{"formula": "NiLaO₃", "sg": "Pm3̄m, #221", "case": "pressurized to 2 GPa", "xc": "DFT (PBE)", "unit-cell edge length a [angstrom]": 3.820, "calculated density [g/cm3]": 7.318, "mean nearest-neighbour distance [angstrom]": 2.068, "⟨d⟩ from the Ni site to its 6 NNs [angstrom]": 1.910, "experiment": "NiLaO3 (rhombohedral, R-3c) at ambient pressure: density = 7.219 g/cm³"}
{"formula": "cubic AlP", "case": "(110) biaxial strain, ε = +1.2%", "xc": "PET-MAD-S 1.6 (machine-learned potential)", "mean atomic volume [Å^3/atom]": 20.9}
{"formula": "YTaCl8", "sg": "P2", "xc": "PBE+D3(BJ)", "calculated density [g/cm3]": 3.290, "mean nearest-neighbour distance [angstrom]": 2.388, "unit-cell edge length a [angstrom]": 6.238, "b [angstrom]": 7.424, "unit-cell parameter c [angstrom]": 6.250, "lattice angle β of the conventional cell [deg]": 105.2}
{"formula": "AlGa₄As₅", "sg": "I4̄m2, #119", "xc": "MACE-MPA-0+D3(BJ) (machine-learned potential)", "softest optical mode frequency at q = 0 (negative if unstable) [cm⁻¹]": 59.62}
{"formula": "Nb₂SeS", "sg": "P6̄m2, #187", "xc": "DFT (PBEsol)", "softest optical mode frequency at q = 0 (negative if unstable) [cm⁻¹]": 150.3}
{"formula": "MgO", "sg": "Fm-3m", "xc": "r²SCAN+rVV10", "average electron effective mass [mₑ]": 0.37}
{"formula": "Ga₂InP₂As", "sg": "I4̄m2, #119", "xc": "PET-OMat-S (machine-learned potential)", "mean atomic volume [Å^3/atom]": 23.6}
{"formula": "Hg₂CdSe₃", "sg": "Imm2, #44", "xc": "DFT (PBEsol)", "remark": "doubtful", "G_Hill [GPa]": 13.74, "E_Hill [GPa]": 37.86, "Poisson's ratio (Hill)": 0.378, "isotropic aggregate V_P [km/s]": 3.114, "polycrystalline shear wave velocity [km/s]": 1.379, "Debye characteristic temperature from elastic data [K]": 151.3}